InCl2(H2O)-AsH2 + H2O2 reaction in water (In–As bond oxidation, cluster model of InAs), with 3 extra water molecules treated explicitly, 1 mol L⁻¹ etchant, oxidation via a multistep mechanism
functional: LC-ωPBE-D3(BJ)/SMD//B3LYP-D4
remark: this method missed its lab check; no saddle was found, so a constrained structure stands in for it; includes the metal's uptake of water; the metal may hold too few waters
Gibbs energy at 25 °C of the second transition state, where the indium–arsenic bond breaks, referenced to infinitely separated reactants: -253.4 kJ/mol

the aqueous oxidation of the Si-C bond of SiF3-CH3 (a cluster model of a low-k organosilicate) by H2SO5, 3 further explicit waters, etchant at 1 mol/L, its parts already together, multistep oxidation
functional: ωB97M-V/SMD//B3LYP-D4
remark: this method missed its lab check; probably too high, as this functional overestimates saddles with a long O-O bond
Gibbs energy of the second transition state relative to the separated reactants (C-O forms, Si-C breaks, O-O breaks and H transfer, 25 °C): 158.6 kJ/mol

aqueous Si-N bond scission in Si(OH)F2-NHSiH3 (a cluster representing silicon nitride) by HF in the presence of H3O⁺, 1 M pre-complexed etchant, +3 explicit H2O, associative route
functional: LC-ωPBE-D3(BJ)/SMD//B3LYP-D4
remark: this method missed its lab check; in ωB97M-V/SMD it lies below a neighboring minimum, so is no barrier from that side
relative Gibbs energy of TS2 (2 H transfers, 25 °C, separated reactants = 0): 19.2 kJ/mol

aqueous cleavage of the Si-O bond of Si((CH2)3NH2)(OH)2-OSiH3 (a cluster model of a low-k film or a silane's monolayer) by HF with H3O⁺, 1 M pre-complexed etchant, +3 explicit H2O, associative route
functional: ωB97M-V/SMD//B3LYP-D4
remark: this method missed its lab check; in ωB97M-V/SMD it lies below a neighboring minimum, so is no barrier from that side
free energy of the hydrogen-transfer transition state TS2 with respect to the isolated reactants at 25 °C: -21.2 kJ/mol

aqueous-phase Si–O bond scission in the SiO2 cluster model Si(OSiH3)2(OH)-OSiH3 by HF in the presence of HCl, 1 M pre-complexed etchant, +3 explicit H2O, associative route
functional: PBE0-D3(BJ)/SMD//B3LYP-D4
remark: this method missed its lab check; in ωB97M-V/SMD it lies below a neighboring minimum, so is no barrier from that side
free energy of the hydrogen-transfer transition state TS2 with respect to the isolated reactants at 25 °C: 47.3 kJ/mol

aqueous cleavage of the Si-C bond of Si(OH)3-C2H5 (a cluster model of a low-k film, as made or after a plasma) by water, 3 further explicit waters, in pure water, dissociative path
functional: PBE0-D3(BJ)/SMD//B3LYP-D4
remark: this method missed its lab check; no saddle was found, so a constrained structure stands in for it
relative free energy of TS2 at 25 °C (Si-O bond formation, separated reactants taken as zero): 131.6 kJ/mol

aqueous cleavage of the Si-O bond of Si(OH)2-O in the ring Si(OH)2O(SiH2O)4 (a cluster model of SiO2) by water (helped by H3PO4), extra explicit waters: 3, etchant: 1 M, mechanism: associative
functional: PBE0-D3(BJ)/SMD//B3LYP-D4
remark: this method missed its lab check; in ωB97M-V/SMD it lies below a neighboring minimum, so is no barrier from that side
free energy of the hydrogen-transfer transition state TS2 with respect to the isolated reactants at 25 °C: 82.4 kJ/mol

the aqueous cleavage of the Sn-O bond of Sn(OH)2F-OSn(OH)3 (a cluster model of SnO2) by HF with H3O⁺, 3 further explicit waters, etchant at 1 mol/L, its parts already together, a path on which the metal first binds the new group
functional: ωB97M-V/C-PCM//B3LYP-D4
remark: this method missed its lab check; in ωB97M-V/SMD it lies below a neighboring minimum, so is no barrier from that side; includes the metal's uptake of water; the metal may hold too few waters; forms with a further bridge, which can be much lower, were left out
relative Gibbs energy of TS2 (2 H transfers, 25 °C, separated reactants = 0): -105.4 kJ/mol

aqueous cleavage of the Si-Si bond of SiH3-SiH3 (a cluster model of silicon) by F⁻, extra explicit waters: 3, etchant: 1 M, mechanism: associative
functional: ωB97M-V/SMD//B3LYP-D4
remark: this method missed its lab check; no saddle was found, so a constrained structure stands in for it; in ωB97M-V/SMD it lies below a neighboring minimum, so is no barrier from that side
ΔG‡ of TS2 (Si–Si scission, 25 °C) measured from the separated reactants: 81.1 kJ/mol

aqueous cleavage of the Si-O bond of Si(OH)3-OAl(OH)3⁻ (a cluster model of a silicate of Al) by OH⁻, extra explicit waters: 3, etchant: 1 M, mechanism: associative
functional: LC-ωPBE-D3(BJ)/SMD//B3LYP-D4
remark: this method missed its lab check; in ωB97M-V/SMD it lies below a neighboring minimum, so is no barrier from that side; continuum solvation is poor at so high a charge; includes the metal's uptake of water; the metal may hold too few waters; forms with a further bridge, which can be much lower, were left out
free energy of the hydrogen-transfer transition state TS2 with respect to the isolated reactants at 25 °C: 73.3 kJ/mol
free energy of the third transition state (Si-O bond breaking) with respect to the isolated reactants at 25 °C: 81.7 kJ/mol

Si nitride Si-N scission by H2SO4 (Si(NH2)3-N(SiH3)2 cluster, aqueous phase), 1 M pre-complexed etchant, +3 explicit H2O, associative route
functional: ωB97M-V/C-PCM//B3LYP-D4
remark: this method missed its lab check; in ωB97M-V/SMD it lies below a neighboring minimum, so is no barrier from that side
free energy of the hydrogen-transfer transition state TS2 with respect to the isolated reactants at 25 °C: -47.2 kJ/mol

the aqueous cleavage of the Si-O bond of Si(OH)2F-OSi(OH)3 (a cluster model of SiO2) by water (helped by H2PO4⁻), 3 further explicit waters, etchant at 1 mol/L, associative path
functional: ωB97M-V/C-PCM//B3LYP-D4
remark: this method missed its lab check; in ωB97M-V/SMD it lies below a neighboring minimum, so is no barrier from that side
relative Gibbs energy of TS2 (2 H transfers, 25 °C, separated reactants = 0): 18.0 kJ/mol
Gibbs free energy of the fourth transition state (Si-O bond cleavage) relative to the separated reactants at 25 °C: 28.3 kJ/mol

Si-Ge bond-breaking step in wet etching of SiGe (modeled by the SiH(GeH3)(SiH3)-GeH3 cluster) by liquid water, microsolvated by 3 additional waters, in pure water, associative channel
functional: ωB97M-V/SMD//B3LYP-D4
remark: this method missed its lab check; no saddle was found, so a constrained structure stands in for it
Gibbs energy at 25 °C of the second transition state, where the silicon–germanium bond breaks, referenced to infinitely separated reactants: 121.3 kJ/mol

the aqueous cleavage of the Si-N bond of Si(NH2)3-NHSi(OH)3 (a cluster model of silicon nitride) by F⁻, 3 further explicit waters, etchant at 1 mol/L, associative path
functional: LC-ωPBE-D3(BJ)/SMD//B3LYP-D4
remark: this method missed its lab check; in ωB97M-V/SMD it lies below a neighboring minimum, so is no barrier from that side
free energy of the hydrogen-transfer transition state TS2 with respect to the isolated reactants at 25 °C: 43.4 kJ/mol
Gibbs free energy change at 25 °C from the separated reactants to transition state 4 (H-transfer step): 33.8 kJ/mol

water attack on the SiN_x model cluster Si(OH)3-NHSiH3 in the aqueous phase with rupture of the Si–N bond, microsolvated by 3 additional waters, in pure water, associative channel
functional: DLPNO-CCSD(T)/CBS//B3LYP-D4 plus ωB97M-V/SMD solvation
remark: this method missed its lab check; in ωB97M-V/SMD it lies below a neighboring minimum, so is no barrier from that side
Gibbs energy at 25 °C of the second transition state, where the silicon–nitrogen bond breaks, referenced to infinitely separated reactants: 28.4 kJ/mol

OH⁻ attack on a Ga(OH)2(H2O)-PH2 cluster representing GaP with Ga–P bond rupture in aqueous medium, 1 further explicit water, etchant at 1 mol/L, hydrolysis
functional: ωB97M-V/SMD//B3LYP-D4
remark: this method missed its lab check; in ωB97M-V/SMD it lies below a neighboring minimum, so is no barrier from that side; includes the metal's uptake of water; the metal may hold too few waters; with so few waters the separated reactants lie too high, so the etchant seems too reactive
free energy of the hydrogen-transfer transition state TS2 with respect to the isolated reactants at 25 °C: -1.5 kJ/mol

the aqueous cleavage of the Si-O bond of Si(OSiH3)2F-OSiH3 (a cluster model of SiO2) by HF with acetic acid, 3 further explicit waters, etchant at 1 mol/L, its parts already together, associative path
functional: ωB97M-V/SMD//B3LYP-D4
remark: this method missed its lab check; in ωB97M-V/SMD it lies below a neighboring minimum, so is no barrier from that side
free energy of the hydrogen-transfer transition state TS2 with respect to the isolated reactants at 25 °C: 37.0 kJ/mol
free energy of the third transition state (Si-O bond breaking) with respect to the isolated reactants at 25 °C: 39.9 kJ/mol

aqueous cleavage of the Ge-O bond of GeH(GeH3)2-OH (a cluster model of germanium) by F⁻, extra explicit waters: 3, etchant: 1 M, mechanism: associative
functional: PBE0-D3(BJ)/SMD//B3LYP-D4
remark: this method missed its lab check; in ωB97M-V/SMD it lies below a neighboring minimum, so is no barrier from that side
free energy of the hydrogen-transfer transition state TS2 with respect to the isolated reactants at 25 °C: 71.5 kJ/mol

OH⁻ attack on a Si(NH2)3-N(CH3)2 cluster representing SiCN with Si–N bond rupture in aqueous medium, extra explicit waters: 3, etchant: 1 M, mechanism: associative
functional: ωB97M-V/SMD//B3LYP-D4
remark: this method missed its lab check; in ωB97M-V/SMD it lies below a neighboring minimum, so is no barrier from that side
free energy of the hydrogen-transfer transition state TS2 with respect to the isolated reactants at 25 °C: 40.0 kJ/mol

the aqueous cleavage of the Ga-As bond of Ga(OH)2(H2O)-AsH2 (a cluster model of GaAs) by acid hydrolysis with H3O⁺, 3 further explicit waters, etchant at 1 mol/L, hydrolysis
functional: ωB97M-V/C-PCM//B3LYP-D4
remark: this method missed its lab check; in ωB97M-V/SMD it lies below a neighboring minimum, so is no barrier from that side; includes the metal's uptake of water; the metal may hold too few waters
Gibbs energy at 25 °C of the second transition state, where the gallium–arsenic bond breaks, referenced to infinitely separated reactants: 11.2 kJ/mol

Ga(OH)2(H2O)–PH2 + H3O⁺(aq) (Ga–P acid hydrolysis, GaP cluster model), microsolvated by 6 additional H2O, c(etchant) = 1 mol/L, bond hydrolysis
functional: r²SCAN-D4/SMD//B3LYP-D4
remark: this method missed its lab check; in ωB97M-V/SMD it lies below a neighboring minimum, so is no barrier from that side; includes the metal's uptake of water; the metal may hold too few waters
Gibbs energy at 25 °C of the second transition state, where the gallium–phosphorus bond breaks, referenced to infinitely separated reactants: -21.5 kJ/mol

Si(GeH3)(SiH3)(OH)-SiH3/HF2⁻ etch reaction (SiGe cluster model, Si-Si bond breaking, aqueous), extra explicit waters: 3, etchant: 1 M, mechanism: associative
functional: LC-ωPBE-D3(BJ)/SMD//B3LYP-D4
remark: this method missed its lab check; no saddle was found, so a constrained structure stands in for it
ΔG‡ of TS2 (Si–Si scission, 25 °C) measured from the separated reactants: 93.2 kJ/mol

the aqueous cleavage of the Si-Ge bond of SiH(GeH3)2-GeH3 (a cluster model of SiGe) by HF2⁻, 3 further explicit waters, etchant at 1 mol/L, associative path
functional: r²SCAN-D4/SMD//B3LYP-D4
remark: this method missed its lab check; no saddle was found, so a constrained structure stands in for it
Gibbs energy at 25 °C of the second transition state, where the silicon–germanium bond breaks, referenced to infinitely separated reactants: 92.7 kJ/mol

the aqueous cleavage of the Ge-Cl bond of Ge(OH)3-Cl by acid hydrolysis with H3O⁺, 3 further explicit waters, etchant at 1 mol/L, associative path
functional: LC-ωPBE-D3(BJ)/SMD//B3LYP-D4
remark: this method missed its lab check; in ωB97M-V/SMD it lies below a neighboring minimum, so is no barrier from that side; probably too high, as the hydronium must stay beside the bond
relative Gibbs energy of TS2 (2 H transfers, 25 °C, separated reactants = 0): 71.0 kJ/mol